DFT results

Within r2SCAN+U shifted to the HSE06 gap, Co3Mn5O16 (Cm, monoclinic) is found to have a computed absorption onset relative to the band gap of 0.31 eV, a direct absorption edge (α = 10 μm⁻¹) of 3.06 eV, a direct optical absorption coefficient α at λ = 589 nm of 0.00 per μm and a maximum theoretical PV efficiency for a 0.5-micrometer-thick absorber (direct absorption only) of 8.6 %.
K2Li2HfSe4 (C2/m, monoclinic) was studied in r2SCAN shifted to the HSE06 gap, where its computed absorption onset relative to the band gap equals 0.07 eV, its direct absorption edge (α = 10 μm⁻¹) equals 3.27 eV, its direct optical absorption coefficient α at λ = 589 nm equals 3.0 per μm and its maximum theoretical PV efficiency for a 0.5-micrometer-thick absorber (direct absorption only) equals 22.8 %.
CsRbCeBr6 (P-31c) was studied in r2SCAN+rVV10 shifted to the HSE06 gap, where its computed absorption onset relative to the band gap equals 0.19 eV, its direct absorption edge (α = 10 μm⁻¹) equals 2.86 eV, its direct optical absorption coefficient α at λ = 589 nm equals 0.00 per μm and its maximum theoretical PV efficiency for a 0.5-micrometer-thick absorber (direct absorption only) equals 6.6 %.
LiCo2F6 (P42nm, tetragonal) was studied in r2SCAN+U shifted to the HSE06 gap, where its computed absorption onset relative to the band gap equals 0.08 eV, its direct absorption edge (α = 10 μm⁻¹) equals 3.00 eV, its direct optical absorption coefficient α at λ = 589 nm equals 0.62 per μm and its maximum theoretical PV efficiency for a 0.5-micrometer-thick absorber (direct absorption only) equals 11.0 %.